Compound & Symmetry & System & Theory & Result \\
\hline
4H-SiC & P63mc & C on Si's site next to Si on C's site, 4H polytype, charge +1, spin 1/2, on the hexagonal site of C and the quasi-cubic site of Si, about Cs symmetry & PBEsol on HSE06 geometries & total spin population on the C atoms 0.53 electrons; total spin population on the Si atoms 0.47 electrons \\
baddeleyite (O$_2$Zr) & - & C$_\text{O}$-C$_\text{O}$ associate, net charge +1, electron spin 1/2, host O sites with 3 bonds to Zr averaging 2.09 Å and 3 averaging 2.09 Å, symmetry close to C1 & DD-PBE0 on HSE06 geometries & total spin population on the C atoms 0.48 electrons; total spin population on the O atoms 0.18 electrons; total spin population on the Zr atoms 0.35 electrons \\